Simulation summary

compound; system; theory; result
gaseous Ni(PF3)3⁺; doublet, cation of: tris(trifluorophosphine)nickel; ωB97X-D3(BJ); "length of the shortest bond between central Ni and ligand P 2.241 angstrom; maximum centre-to-ligand Ni–P distance 2.259 angstrom; smallest P–Ni–P bond angle 101 deg; largest ∠P–Ni–P 159 deg"
pyrite-type nickel diphosphide; -; rev-vdW-DF2; "shortest nickel-phosphorus distance 2.279 angstrom; nearest-neighbour P-P distance 2.198 angstrom"